DFT results

crystal	system	method	remark	result
pristine (111) face of Cu2O	ordered monolayer of the sulfonic acid C10H5F17O3S (R-SO3H → RSO3* + H*, R = 1H,1H,2H,2H-perfluorodecyl, H* on a surface anion)	optB88-vdW on rev-vdW-DF2 geometries	this kind of calculation missed its lab check; a non-stoichiometric surface may be more stable; at one density or more, includes a rearrangement of the surface	most stable coverage by energy per molecule (among 1.61, 2.15 and 3.23) 3.23 molecules/nm²
SiO2(101) (α-cristobalite, 4.9 single Si-OH/nm²)	ordered monolayer of the silanetriol C4H12O3Si (O-H* + R-Si(OH)3 → O-Si(OH)2R* + H2O, R = butyl)	r2SCAN+rVV10 on rev-vdW-DF2 geometries	this kind of calculation missed its lab check; the silanes aren't cross-linked	grafting density that minimizes the energy per molecule (candidates 2.45 and 4.9) 2.45 molecules/nm²
Co(0001) (clean surface)	ordered monolayer of the phosphonic acid C12H27O3P (R-PO(OH)2 → RPO3* + H2, R = dodecyl)	r2SCAN+rVV10 on rev-vdW-DF2 geometries	this kind of calculation missed its lab check	most stable coverage by energy per molecule (among 3.17, 3.81 and 4.76) 4.76 molecules/nm²
bare wurtzite ZnO(10-10)	ordered monolayer of the phosphonic acid C8H19O3P (R-PO(OH)2 → RPO3H* + H*, R = octyl, H* on a surface anion)	r2SCAN+rVV10 on rev-vdW-DF2 geometries	this kind of calculation missed its lab check; at one density or more, a proton has passed between the heads, so the equation gives their average form; at one density or more, protons moved, so the layer isn't quite the equation's product	most stable coverage by energy per molecule (among 2.39, 2.98 and 3.98) 2.98 molecules/nm²
clean monoclinic HfO2(-111)	ordered monolayer of the carboxylic acid C13H23F3O2 (R-COOH → RCOO* + H*, R = 12,12,12-trifluorododecyl, H* on a surface anion)	rev-vdW-DF2	this kind of calculation missed its lab check	grafting density that minimizes the energy per molecule (candidates 2.29 and 4.58) 2.29 molecules/nm²
Cu(111) (clean surface)	ordered monolayer of the phosphonic acid C2H7O3P (R-PO(OH)2 → RPO3H* + ½ H2, R = ethyl)	rev-vdW-DF2	this kind of calculation missed its lab check	most stable coverage by energy per molecule (among 3.64, 4.55 and 5.21) 4.55 molecules/nm²
bare Ag(111)	ordered monolayer of the phosphonic acid C18H39O3P (R-PO(OH)2 → RPO3H* + ½ H2, R = octadecyl)	r2SCAN+rVV10 on rev-vdW-DF2 geometries	this kind of calculation missed its lab check	most stable coverage by energy per molecule (among 3.47, 3.97 and 4.63) 3.97 molecules/nm²
Ru(0001) (clean surface)	ordered monolayer of the alkyne C14H26 (R-C≡CH → RCC* + ½ H2, R = dodecyl)	BEEF-vdW on rev-vdW-DF2 geometries	this kind of calculation missed its lab check	most stable coverage by energy per molecule (among 3.97, 4.54 and 5.29) 5.29 molecules/nm²
clean monoclinic WO3(001)	ordered monolayer of the carboxylic acid C5H10O2 (R-COOH → RCOO* + H*, R = butyl, H* on a surface anion)	rev-vdW-DF2	this kind of calculation missed its lab check; at one density or more, protons moved, so the layer isn't quite the equation's product	grafting density that minimizes the energy per molecule (candidates 1.84 and 3.69) 1.84 molecules/nm²
bare α-Al2O3(0001)	ordered monolayer of the phosphonic acid C18H39O3P (R-PO(OH)2 → RPO3H* + H*, R = octadecyl, H* on a surface anion)	r2SCAN+rVV10 on rev-vdW-DF2 geometries	this kind of calculation missed its lab check; at one density or more, protons moved, so the layer isn't quite the equation's product; at one density or more, includes a rearrangement of the surface	most stable coverage by energy per molecule (among 2.56, 3.41 and 5.11) 2.56 molecules/nm²
clean (101) facet of anatase-phase TiO2	ordered monolayer of the phosphonic acid C10H6F17O3P (R-PO(OH)2 → RPO3H* + H*, R = 1H,1H,2H,2H-perfluorodecyl, H* on a surface anion)	rev-vdW-DF2	this kind of calculation missed its lab check	most stable coverage by energy per molecule (among 2.07, 2.58 and 3.45) 2.58 molecules/nm²
bare Mo(110)	ordered monolayer of the sulfonic acid C8H18O3S (R-SO3H → RSO3* + ½ H2, R = octyl)	BEEF-vdW on rev-vdW-DF2 geometries	this kind of calculation missed its lab check	most stable coverage by energy per molecule (among 3.58, 4.09 and 4.77) 4.09 molecules/nm²